Simulation summary

A Nb-for-Al substitution (Nb_Al) in rhombohedral lanthanum aluminium oxide (space group R-3c) was studied in hybrid DFT (HSE06), where its ZPL (h⁺ capture at q = +1) equals 3.94 eV, its E_rel (h⁺ capture at q = +1) equals 1.03 eV, its avg. phonon energy (h⁺ capture at q = +1) equals 85 meV, its lower limit of the Huang-Rhys parameter for hole capture at q = +1 equals 12.1, its classical barrier for nonradiative hole capture in charge state +1 equals 2.05 eV and its PL band maximum ħω_max for radiative capture of a VBM hole in charge state +1 equals 2.91 eV.
A Hf-for-Al substitution adjacent to a Ga-for-Al substitution (Hf_Al–Ga_Al) in sapphire (aluminum(III) oxide) (charge 0, spin 1/2, about C3 symmetry, nucleus: Ga with 3 O at 1.87 Å, part of the defect and with the most spin) was studied in r2SCAN on HSE06 geometries (remark: this charge is never the stable one; the isotropic part lacks core polarization; in a test radical the isotropic part was over 25% off the all-electron value), where its ⁶⁹Ga isotropic hyperfine coupling equals 3931 MHz and its ⁶⁹Ga anisotropic hyperfine parameter b (A∥ = a + 2b) equals 73.1 MHz.
Interstitial P in IrSi (space group Pnma) (another low site, P takes a site of Si and pushes that atom out, P next to 6 Ir and 2 Si, host Si displaced off the lattice sites, 0.06 Å from the nearest ideal Si site) was studied in RPBE on rescaled r2SCAN geometries (remark: not checked against measurements; the lowest interstitial has a host atom off its site, which may take a high barrier to reach), where its energy above the r2SCAN ground-state configuration (P coordinated by 6 Ir and 2 Si, host Si displaced from its lattice position, ZPE not included) equals 0.11 eV.
Randomly placed Zn atoms on Ta sites in Ta (space group Im-3m) (6.0 per 100 lattice sites) was studied in DFT (PBEsol), where its typical spacing from one zinc atom to the closest other zinc atom equals 3.64 Å, its typical shortest Zn–Ta distance for each Zn atom equals 2.80 Å and its typical spacing from one tantalum atom to the closest other tantalum atom equals 2.80 Å.
(001)-oriented polar orthorhombic HfO2 (space group Pca2_1) between short-circuited hafnium-terminated HfN(111) electrodes (d = 8 cation planes, B1-phase HfN strained to be commensurate with the film, one domain, abrupt junctions, P referred to the cubic fluorite parent phase) was studied in TASK on r2SCAN+rVV10 geometries (remark: the same calculation in r2SCAN+rVV10 missed its lab check; the electrode is strained by up to 5.8%; includes any change in the interface's bonding), where its ΔΦB for electrons (P away from electrode − P toward electrode) equals -0.74 eV.
Within DFT (r2SCAN), decohesion between adjacent (001) planes in silicon(IV) oxide (SiO2) (space group P4_12_12) (α-cristobalite structure, cut between atomic planes 0.79 Å apart, with O outermost on both sides) is found to have an unrelaxed E_sep (opening δ = 0.15 Å) of 0.252 J/m^2, an unrelaxed E_sep (opening δ = 0.3 Å) of 0.831 J/m^2, an unrelaxed E_sep (opening δ = 0.45 Å) of 1.545 J/m^2, an unrelaxed E_sep (opening δ = 0.6 Å) of 2.277 J/m^2, an unrelaxed E_sep (opening δ = 0.8 Å) of 3.178 J/m^2 and an unrelaxed E_sep (opening δ = 1.05 Å) of 4.100 J/m^2.
H in-diffusion at the Si/Ti-terminated C54-TiSi2(131) surface (axes a < b < c, the most weakly bound atom of an adsorbed layer of 9.5 H atoms/nm² (7 per cell), with the others left on the surface, from its most stable site on the surface to that up to 2.15 Å deep) was studied in BEEF-vdW on rescaled rev-vdW-DF2 geometries (remark: not checked against measurements), where its energy barrier for the entire pathway, neglecting zero-point vibrational energy equals 1.02 eV.
Within harmonic transition-state theory on rev-vdW-DF2, the decomposition SiH3N(CH3)2* → N(CH3)2* + SiH3* on MoSi2(110) (tetragonal, Mo/Si-terminated) (remark: this method missed its lab check on barriers) is found to have a log10 k_fwd (s⁻¹) at 200 °C of 4.9, a log10 k_fwd (s⁻¹) at 300 °C of 6.2, a log10 k_fwd (s⁻¹) at 400 °C of 7.2, a 300 °C reverse rate constant per site at unit coverages, log10(k/s⁻¹) of 6.6 and a log10 of the probability of reaction per surface impingement from the gas at 300 °C of 0.0.
Within rev-vdW-DF2, the sublimation 1/3 Zn3(C5H12N3)3(Et)3(s) → ZnC7H17N3(g) (C5H12N3 has SMILES CN(C)C(=[N-])N(C)C) (molecular solid, space group: P-1, formula units per primitive cell: 2) (remark: this method missed its lab check on differences between like compounds; this functional's sublimation energies depend on the pseudopotentials) is found to have a static sublimation energy without vibrational contributions of 143.8 kJ/mol and a heat of sublimation at 298 K (approximated as static energy − 2RT) of 138.8 kJ/mol.
The removal of one surface atom as SiCl4(g) on amorphous Si2N2O with 1.7 NH2/nm², 3.4 OH/nm² and 3.4 NH/nm², after uptake of 6.8 HCl/nm² (periodic surface cell, 1.18 nm² in area) was studied in RPBE//r2SCAN+rVV10 (remark: not checked against measurements; a rebuilt layer, which a real surface needn't reach; an upper bound; one patch of a glass that a learned potential made; the starting surface has a lower form), where its removal energy at the easiest site found, with any ligands taken from the surface equals 3.18 eV.
Within optB88-vdW//rev-vdW-DF2, the reaction Ni(tmeda)Cl* + AlH3Cl* → NiH(tmeda)Cl* + AlH2Cl* on Al-terminated Ni2Al3(10-11) (tmeda: tetramethylethylenediamine) (remark: the same calculation in rev-vdW-DF2 missed its lab check; the barrier may be far too high, as the path may not begin at the reactant's lowest pose; only an estimate, as no saddle converged) is found to have an activation energy relative to the separately adsorbed reactants of 0.54 eV.
substitutional palladium on an copper site in a-Cu50Ta50 (averaged over sites) was studied in DFT (r2SCAN) (remark: not checked against measurements; a learned potential made the glass; only 2 sites gave a value), where its substitution energy with bulk Pd and bulk Cu as reference states equals -0.58 eV.
Within optB86b-vdW on r2SCAN geometries, vacancy-mediated Ir diffusion in nickel disilicide (NiSi2) (space group Fm-3m) (Ir on an Si site next to an Si vacancy, the lowest-energy complex having Ir shifted to Ni's site, μ limits set by elemental references or spontaneous vacancies, other phases excluded) (remark: the same calculation in r2SCAN missed its lab check; may not be converged with the cell's size; an upper bound; diffusion in real samples may be far faster) is found to have a diffusion activation energy at the equilibrium vacancy concentration under Ni-rich conditions of 1.47 eV and a diffusion activation energy at the equilibrium vacancy concentration under Si-rich conditions of 1.96 eV.
The reaction N-H* + SiMe2Cl2 → N-SiMe2Cl* + HCl (first ligand exchange) on β-Si3N4(0001) with NH2 at 6.0 × 10¹⁴ cm⁻² and NH at 6.0 × 10¹⁴ cm⁻² (simulation box cross-sectional area: 1.50 nm2) was studied in HSE06-D3(BJ)//r2SCAN+rVV10 with a ωB97M-V cluster correction (remark: r2SCAN+rVV10 missed its lab check on barriers; other bonds change too), where its Ea,rev (from adsorbed products) equals 1.26 eV and its effective activation barrier E_eff (maximum height of any state above any preceding state, desorption included) equals 0.99 eV.
Within rev-vdW-DF2, solid Cu3(C5HF6N2)3 (C5HF6N2 has SMILES FC(F)(F)c1cc(C(F)(F)F)[n-]n1) (molecular solid, space group: P-1, formula units per primitive cell: 2) (remark: this method missed its lab check on differences between like compounds; melting and decomposition are ignored; this method overstates metal-organics' vapor pressures, on average over tenfold; a very soft mode may overstate the entropy and pressure; this functional's sublimation energies depend on the pseudopotentials) is found to have a log10 of the vapor pressure in Pa at 125 °C of 0.4, a log10 of the vapor pressure in Pa at 175 °C of 2.5 and a log10 of the vapor pressure in Pa at 225 °C of 4.2.
Within DD-PBE0 on HSE06 geometries, a Ti-for-Zr substitution (Ti_Zr) in baddeleyite (zirconium(IV) oxide) (charge -1, spin 1/2, about C1 symmetry, nucleus: Ti with 7 O at 2.03 to 2.34 Å, part of the defect and with the most spin) (remark: transition-metal guests' couplings missed their lab check; much of the isotropic part may be the PAW potential's error; the orbital term is left out, and may be large) is found to have an isotropic part of the ⁴⁷Ti hyperfine tensor of 41.9 MHz.
wurtzite Al0.75Sc0.25N with Zr on 6.25% of the cation sites and compensating vacancies on 2.08% of the cation sites ((0001) film at 0% biaxial strain, one quasi-random Al32Sc12Zr3N48 cell, lowest unconstrained path found for polarization reversal in 48 formula units) was studied in DFT (LDA) (remark: not checked against measurements), where its ferroelectric switching barrier equals 53.4 meV per formula unit.
An O atom (bonded to 2 In and 2 Zn; 4.00 Å from the defect) at interstitial H (charge +1; as a hydroxyl; nearest metals In at 2.6 Å, In at 2.6 Å, In at 2.7 Å, In at 2.7 Å and In at 2.8 Å) in amorphous oxide with a metal composition of In:Ga:Zn = 5:1:3 was studied in DFT (r2SCAN) (remark: such values missed their lab check; a learned potential made the glass), where its ¹⁷O quadrupolar coupling constant C_Q equals 2.18 MHz and its quadrupolar asymmetry parameter ηQ equals 0.77.
The band of the skeletal bend at CH bonded to two C and Ru (mixed with the bend of CH bonded to two C and Ir; skeletal bend at Ru bonded to five C and three Ir; the higher in wavenumber of 2 such; 2 modes per cell) at the reacting site after the step RuCp2 → Ru(C5H5)* + C5H5* on bare Ir(111) (1.0 nm² cell) was studied in r2SCAN+rVV10 (remark: such values missed their lab check in r2SCAN+rVV10; the product may have lower forms), where its harmonic wave number of the lowest-energy mode in the band equals 824 cm-1 and its position of the band's highest-lying mode in the harmonic approximation equals 829 cm-1.
Within RPBE on r2SCAN geometries, yttrium impurity atoms dissolved in platinum dialuminide (PtAl2) (space group Fm-3m) (Δμi ≤ 0 and vacancy E_f ≥ 0 as the only bounds on the rich limits, no limits from other compounds) (remark: the same calculation in r2SCAN missed its lab check; may not be converged with the cell's size; this route is in doubt) is found to have an equilibrium Ea for Al-vacancy-assisted diffusion from the ground-state site, Pt-rich of 1.15 eV and an equilibrium activation energy Q for diffusion via Al vacancies in the Al-rich limit, measured from its lowest-energy site of 2.47 eV.
Within r2SCAN on HSE06 geometries, Zn on Ga's site next to interstitial H in beta-Ga2O3 (space group C2/m) (charge +1, spin 1/2, on the Ga site with 4 O at a mean 1.84 Å, about C1 symmetry, nucleus: Zn with 4 O at 1.84 to 2.04 Å, part of the defect, 2.01 Å from the atom with the most spin) is found to have a zinc-67 nuclear quadrupole coupling constant (NQCC) of -34.0 MHz and a local spin population from Voronoi analysis of 0.012 electrons.
Within r2SCAN+rVV10, a single Ir adatom on monolayer 1T-HfS2 (remark: this method missed its lab check on metal adatoms) is found to have an atomic adsorption energy with respect to the isolated atom (negative means binding) of -4.860 eV.
Within hybrid DFT (HSE06), N on O's site with added F near the interface of amorphous Al2O3 on amorphous InGaZnO4 (2.5 Å into the amorphous InGaZnO4 from interface 1) (remark: one site in one model; one charge is only metastable; the glass itself may hold the carrier; includes a wider rearrangement of the stack; this method missed its lab check) is found to have a +3/+2 CTL referenced to the VBM of amorphous InGaZnO4 of 2.87 eV.
Ru(chd) adsorbed on Ru(10-15) precovered with 13.3 O per nm² (1.35 nm² cell, chd: 1,3-cyclohexadiene) was studied in optB88-vdW//rev-vdW-DF2 (remark: the same calculation in rev-vdW-DF2 missed its lab check on clean surfaces; the layer rearranges into a higher form than its reference, and a lower one may exist; the search may have missed a lower arrangement of the layer; it binds differently on the clean surface), where its adsorption energy penalty vs. the clean surface (positive = weaker binding) equals 1.25 eV.
Within PBEsol on r2SCAN geometries, an O vacancy (2.0 Å into the monoclinic ZrO2(010) from the electrode's outer plane; nearest its centre are Zr at 1.9 Å, Zr at 2.0 Å and Ti at 2.1 Å) in a stack of m-ZrO2(010) with TiN(001) top and bottom electrodes (remark: atoms' shifts narrowly missed their lab check; one small model of the interface; the stack has a lower, rebuilt form; the stack's own moments are left out) is found to have a defect-induced ΔEB(O 1s) (initial state, averaged over 2 atoms 2.9 Å from the defect center) of 0.08 eV, a defect-induced initial-state N 1s core-level shift for one atom 2.9 Å from the defect center of 0.00 eV, a defect-induced initial-state O 1s core-level shift for one atom 3.0 Å from the defect center of 0.10 eV, a defect-induced ΔEB(N 1s) (initial state, averaged over 2 atoms 3.0 Å from the defect center) of 0.06 eV, a defect-induced initial-state O 1s core-level shift for one atom 3.2 Å from the defect center of 0.05 eV and a defect-induced initial-state Ti 2p core-level shift for one atom 3.5 Å from the defect center of 0.02 eV.
Within hybrid DFT (HSE06), a near-interfacial V_Ge center in a GeO2-on-Ge(001) stack (8.4 Å on the Ge side of interface 2, site bonded to 4 Ge atoms) (remark: one site in one model; shallow levels aren't counted) is found to have a most stable defect charge state with the Fermi energy at the top of the germanium valence band of 0.00 e and a stable charge state with the Fermi level at the conduction band minimum of Ge of -3 e.
Within hybrid DFT (HSE06), a Ni-for-Y substitution (Ni_Y) in C-type yttrium sesquioxide (6-coordinate Y site, mean Y–O bond length 2.28 Å, spin-only moments 1 μB (charge -2) and 0 μB (charge -3), charge -3 in a higher-lying local minimum) (remark: it has rearranged away from the named sites; a lower electronic state was found; one charge would lose its carrier to a band; such energies were too low in their lab check) is found to have an E_abs for electron photoemission to the conduction band from q = -3 (vertical) of 1.39 eV.
Zn-doped AlSb (F-43m, 2.7×10²⁰ cm⁻³, 1.56% of Al sites substituted) (neutral dopants in a periodic supercell, lattice constants fixed at the undoped r2SCAN+rVV10 values, without SOC) was studied in TASK on r2SCAN geometries (remark: not checked against measurements), where its band velocity renormalization v/v_undoped at the Fermi surface (corrected for Brillouin-zone folding) equals 0.96, its spectral weight of the band crossing EF after unfolding equals 91 %, its projection of the band onto Zn atoms at the Fermi surface equals 1.6 % and its percentage contribution of the replaced atom to the undoped band at the Fermi level equals 0.2 %.
Within LAK on r2SCAN geometries, an O atom (bonded to 2 In and 1 Zn; 3.49 Å from the defect) at an O vacancy with one H 3.4 Å away (charge -1; as H on metal; the missing O was bonded to 2 Ga and 2 Zn; the metals nearest to the vacant site are Zn at 1.3 Å, Zn at 1.6 Å, Ga at 2.3 Å, In at 2.8 Å and Ga at 3.2 Å) in amorphous InGaZnO4 (cooled at 3 K/ps) (remark: such values missed their lab check; a learned potential made the glass; it may ionize in a larger cell; metals trap two of the electrons, and in HSE06 such forms are almost never as stable as charge +1) is found to have a ¹⁷O quadrupolar coupling constant C_Q of 5.87 MHz.
A P-for-Si substitution adjacent to a N-for-O substitution (P_Si–N_O) in hafnon (hafnium(IV) silicate) (charge +1, spin 1/2, about Cs symmetry, nucleus: P with 3 O at 1.54 Å and 1 N at 1.63 Å, part of the defect, 1.63 Å from the atom with the most spin) was studied in PBEsol on HSE06 geometries (remark: the isotropic part lacks core polarization; in a test radical the isotropic part was over 25% off the all-electron value), where its isotropic ³¹P hyperfine coupling constant equals -77.3 MHz and its anisotropic part of the ³¹P hyperfine tensor, (A∥ − a_iso)/2 equals -2.15 MHz.
Cadmium impurity atoms dissolved in tungsten mononitride (WN) (space group Pm-3m) (Δμi ≤ 0 and vacancy E_f ≥ 0 as the only bounds on the rich limits, no limits from other compounds) was studied in DFT (r2SCAN) (remark: not checked against measurements), where its equilibrium Ea for interstitial diffusion from the ground-state site, W-rich equals 5.27 eV and its equilibrium Ea for interstitial diffusion from the ground-state site, N-rich equals 6.23 eV.
In substituting for Hf near the a-HfO2/a-InGaZnO4 interface (0.4 Å from interface 1 in a-HfO2, coordinated by 6 O) was studied in DFT (r2SCAN) (remark: one site in one model; includes a wider rearrangement of the stack; involves a charge at which the stack's own anions bond to each other; not converged with the cell's size; the same calculation in HSE06 missed its lab check), where its effective U for charge state 0 equals -0.27 eV.